| crystal | system | theory | remark | IAO atomic charge of indium in the electronic ground state [e] |
|---|---|---|---|---|
| all-amorphous HfO2-on-InGa3Zn2O8 stack | In atom (bonded to 6 O at 2.09 to 2.38 Å; 2.3 Å from the defect's centre; 2.8 Å into the amorphous InGa3Zn2O8 from the interface) at interstitial H (charge +1; 0.9 Å into the amorphous InGa3Zn2O8 from the interface) in a stack | HSE06 hybrid DFT | one small model of the interface | 1.24 |